DFT (r2SCAN) run on (101̄0) TaCrAlC surface (P6₃mc), 12.9-Å-thick slab finished: avg. NN distance r_NN = 2.190 Å, height difference between the highest and lowest nuclei in the film = 11.91 Å, minimum nearest-neighbour distance = 1.958 Å
DFT (r2SCAN) run on Cu8Ge (I4/mmm), (110) surface, 10.7 Å film finished: avg. NN distance r_NN = 2.491 Å, height difference between the highest and lowest nuclei in the film = 8.864 Å, minimum nearest-neighbour distance = 2.469 Å
DFT-PBEsol run on (110) Pt₃S₄Te₂ surface (C2/m), 11.3-Å-thick slab finished: avg. NN distance r_NN = 2.393 Å, height difference between the highest and lowest nuclei in the film = 9.554 Å, minimum nearest-neighbour distance = 2.257 Å
DFT (r2SCAN) run on NbCoAl (Pnma), (100) surface, 9.0 Å film finished: avg. NN distance r_NN = 2.410 Å, height difference between the highest and lowest nuclei in the film = 8.677 Å, minimum nearest-neighbour distance = 2.363 Å
DFT-PBEsol run on (001) Co₆Cu surface (C2/m), 14.7-Å-thick slab finished: avg. NN distance r_NN = 2.393 Å, height difference between the highest and lowest nuclei in the film = 13.34 Å, minimum nearest-neighbour distance = 2.340 Å
DFT (r2SCAN) run on (010) Rb₂Pd₃S₄ surface (Fddd), 5.4-Å-thick slab finished: avg. NN distance r_NN = 2.459 Å, height difference between the highest and lowest nuclei in the film = 4.752 Å, minimum nearest-neighbour distance = 2.242 Å
DFT (r2SCAN) run on (101̄0) Sc₄Zn₃Si surface (R3̄m), 4.0-Å-thick slab finished: avg. NN distance r_NN = 2.733 Å, height difference between the highest and lowest nuclei in the film = 3.143 Å, minimum nearest-neighbour distance = 2.683 Å
DFT-PBEsol run on FrZnBi, (11-20) film, about 9 Å thick, with Sb for the outermost Bi finished: avg. NN distance r_NN = 2.935 Å, vertical height h between the lowest and highest atoms = 7.612 Å, first-neighbor distance from a substitutional site to the film's host atoms = 2.492 Å